With HSE06, we obtain for zincblende indium(III) phosphide [F4̄3m, no. 216] (+2.25% shear strain between [001] and [110]) an avg. NN distance r_NN of 2.546 Å, a shortest P–neighbor distance in the first coordination shell of 2.546 Å and a longest center-to-vertex distance in the P coordination polyhedron of 2.564 Å.
Calculations on TaHf2S2Se4 [P3m1] with r²SCAN+rVV10 yield a calculated energy gap of 0.00 eV.
Calculations on tetragonal CaCo₂Pb₂ [I4/mmm, no. 139] with r2SCAN yield a bulk modulus B of 74 GPa.
Calculations on orthorhombic Al₂LuNi [Cmcm, no. 63] (on the lattice of LuNiIn2) with HLE17 (remark: doubtful: the average over energy may be far from the value at the Fermi level itself, and can even change the other way) yield a near-Fermi-level density of states (DOS, window half-width ≈ 0.2 eV) of 0.448 states/eV per atom.
Calculations on trigonal S₃Se₅Ti₃V [P3m1, no. 156] with rev-vdW-DF2 yield a spin polarization P close to the Fermi level of -9.87 % and a largest atomic spin magnetic moment of 0.660 μ_B.
Calculations on trigonal HgSeSi [P3m1, no. 156] with PBEsol yield an E_form of 0.01 eV per atom.
With PET-OMat-S (machine-learned potential), we obtain for rhombohedral Mn₄SiV₃ [R3̄m, no. 166] (-2% uniaxial strain along [1-100]) a volume of 11.5 A^3/atom.
Calculations on Al2Se3S2 [Cm] with r2SCAN yield a polycrystalline transverse sound velocity of 2.613 km/s and a Debye temperature derived from elastic moduli of 296.1 K.
With r2SCAN, we obtain for Ti2W2Cu3 [P3m1] a volumetric mass density of 11.11 g cm⁻³, an avg. NN distance r_NN of 2.474 Å, a length of lattice vector a of 4.782 Å, a unit-cell edge length c of 4.938 Å and an avg. 1NN shell distance (W site) of 2.844 Å.
With MACE-MPA-0 (machine-learned potential), we obtain for cubic H₆InLiRb₂ [Fm3̄m, no. 225] a volume of 14.9 A^3/atom.
Calculations on cubic Lu₄NO₃ [Pm3̄m, no. 221] with r2SCAN yield a Hill-averaged Poisson ratio of 0.240, an isotropic aggregate V_P of 5.043 km/s, a polycrystalline transverse sound velocity of 2.951 km/s and a Debye temperature derived from elastic moduli of 416.1 K.
Calculations on monoclinic Al₆CoNiPt₂ [Pm, no. 6] (+3% biaxial strain in the (001) plane) with PBEsol yield a volume of 15.2 A^3/atom.
Calculations on tetragonal Cu₃MnZn₄ [P4/mmm, no. 123] (+1.5% biaxial strain in the (100) plane, other dimensions held) with r2SCAN yield a near-Fermi-level density of states (DOS, window half-width ≈ 0.2 eV) of 0.303 states/eV per atom, a spin polarization P close to the Fermi level of -12.12 % and a largest atomic spin magnetic moment of 3.816 μ_B.
Calculations on trigonal Al₃CoCu₂ [P3̄m1, no. 164] (on the lattice of PtCu2Al3) with r2SCAN yield an avg. NN distance r_NN of 2.518 Å and a Co-site bond length averaged over the 8 nearest neighbours of 2.584 Å.
With MACE-MPA-0 (machine-learned potential), we obtain for tetragonal AuInSnTe₄ [I4̄, no. 82] a bulk modulus B of 24 GPa.
With PBEsol, we obtain for orthorhombic NiPbTi [Cmcm, no. 63] an E_form of -0.12 eV per atom.
With LDA, we obtain for rocksalt table salt [Fm3̄m, no. 225] (+0.75% biaxial strain in the (110) plane) a hole effective mass (harmonic mean over directions) of 1.234 m_0, a ΔE vs. the undeformed cell of 0.440 meV/atom and a mean biaxial stress (tension positive) of 0.447 GPa.
Calculations on Ba2CdN2 [I4/mmm] (on the lattice of Ba2ZnN2) with optB88-vdW (remark: doubtful: the gap is so narrow that the bands may be crossed or inverted) yield a calculated energy gap of 0.06 eV.
Calculations on cubic gold monosulfide (AuS) [Fm3̄m, no. 225] with RPA@r²SCAN yield an energy relative to the P21/c phase of 273.5 meV/atom.
With r2SCAN, we obtain for triclinic Ba₃F₈O₆PbW₂ [P1, no. 1] (remark: doubtful) an electron band mass of 2.03 m_0.
With r2SCAN, we obtain for tetragonal CdCoRhTa [I4̄m2, no. 119] (on the lattice of TaRhCoZn) an avg. NN distance r_NN of 2.623 Å and a Cd-site bond length averaged over the 12 nearest neighbours of 2.697 Å.
With PBEsol, we obtain for tetragonal Ga₂IrZr₅ [I4/mmm, no. 139] a bulk modulus B of 130 GPa.
Calculations on monoclinic tantalum(V) oxide (Ta₂O₅) [C2/m, no. 12] (+1.6% uniaxial strain along [001]) with GW (G₀W₀@HSE06) yield a calculated energy gap of 5.60 eV. As measured, unstrained Ta2O5 (phase not stated) has a band gap of 3.9 eV.
With AM05, we obtain for orthorhombic AlIn₂Sb₃ [Imm2, no. 44] a minimum optical phonon frequency ω_min at the Γ point (imaginary modes negative) of 44.21 cm⁻¹.
Calculations on okayamalite (B₂Ca₂O₇Si) with vdW-DF3-opt2 yield a calculated minimum direct energy gap of 5.964 eV.
Calculations on orthorhombic In₃PbRu₂ [Pmmm, no. 47] with HSE06 yield a calculated energy gap of 0.00 eV.
Calculations on Sr2CoNbO6 [Fm-3m] with PET-MAD-S 1.6 (machine-learned potential) yield an isotropic aggregate V_P of 7.436 km/s, a polycrystalline transverse sound velocity of 4.389 km/s and a Debye temperature derived from elastic moduli of 638.1 K.
Calculations on rhombohedral H₂ILa [R3̄m, no. 166] with PET-OMAD-S+D3(BJ) (machine-learned potential) (remark: without LO-TO splitting) yield a top zone-centre optical mode of 1001 cm⁻¹.
Calculations on orthorhombic KNaO₆Ta₂ [Amm2, no. 38] with r2SCAN (remark: doubtful) yield an electron band mass of 0.42 m_0.
Calculations on rhombohedral Al₂BaO₆Zr [R32, no. 155] (at 12 GPa) with rigid-ion Morse (force field) yield a volume of 10.3 A^3/atom.
Calculations on tetragonal BInNa₂O₄ [I4̄, no. 82] with LDA yield an electron band mass of 0.41 m_0.
With r2SCAN, we obtain for tetragonal PtRu₂Sc₃ [P4/mmm, no. 123] a length of lattice vector a of 3.238 Å, a unit-cell edge length c of 9.594 Å, a volumetric mass density of 8.784 g cm⁻³ and an avg. NN distance r_NN of 2.766 Å.